First-principles data

Sc3VHf3N8 [No. 166]
functional: HSEsol
calculated bandgap: 0.0 eV

Ba2IrRhNb2F2 [No. 115], on the lattice of Ba2IrRhSb2F2
functional: PBEsol
calculated bandgap: 0.0 eV

La2Y2O4I3Br [No. 107]
functional: evGW0@PBEsol
calculated bandgap: 5.6 eV

C6H8N2O2 [No. 14]
functional: HLE17
calculated bandgap: 2.4 eV

Y2NbVO8 [I-4m2], +0.5% biaxial strain in the (110) plane
functional: HSE06
calculated bandgap: 5.0 eV

InBPSb [No. 156]
functional: r²SCAN
calculated bandgap: 0.4 eV

MnP-type ZrTe, at 1 GPa
functional: MS-PBEl
calculated bandgap: 0.0 eV

SrGe2I6 [C2/m], -1% biaxial strain in the (001) plane
functional: HSE06
calculated bandgap: 2.9 eV

TaPt2S3Se3 [No. 8]
functional: vdW-DF-C09
calculated bandgap: 0.0 eV

In5Sn3 [No. 123]
functional: HSE06
remark: doubtful: it relaxed to a cell whose proportions differ from the given one's by over 8%
calculated bandgap: 0.0 eV

Sr4RhAg3 [R-3m]
functional: HISS
calculated bandgap: 0.0 eV

In3As2Sb [No. 71], +2% biaxial strain in the (001) plane
functional: r²SCAN
calculated bandgap: 0.0 eV